GaAlP2 [P3m1, #156], lattice parameters set to GaAlAs2 values by PBEsol -> lowest zone-center optical phonon frequency (negative if imaginary) 99.22 1/cm